Simulation summary

La2Rh3Ir2B4 (Fmmm) was studied in DFT (r2SCAN), where its number of 5d electrons per lanthanum atom in filled states equals 2.0, its centroid of the occupied La 5d PDOS (EF = 0) equals -3.41 eV, its number of 4f electrons per lanthanum atom in filled states equals 0.2, its centroid of the occupied La 4f PDOS (EF = 0) equals -2.52 eV, its number of 4d electrons per rhodium atom in filled states equals 8.1 and its centroid of the occupied Rh 4d PDOS (EF = 0) equals -3.91 eV.

Zr2InAl2 (#127) was studied in DFT (r2SCAN), where its 450 nm reflectance equals 51 %, its 550 nm reflectance equals 50 %, its 633 nm reflectance equals 49 % and its 650 nm reflectance equals 50 %.

Within DFT (r2SCAN), TaFe5Al4 (#123) is found to have a principal EFG component Vzz at the Ta site of -9.47 ×10²¹ V/m², a Ta quadrupolar asymmetry parameter ηQ of 0.48, a modulus of the tantalum nuclear quadrupole coupling e²Qq/h of 726 MHz and a position of the highest-frequency peak in the tantalum NQR spectrum of 152 MHz.

FrMoBr6 (#15) was studied in r2SCAN+U+rVV10, where its theoretical minimum direct band gap equals 0.35 eV and its theoretical SOC-corrected band gap equals 0.24 eV.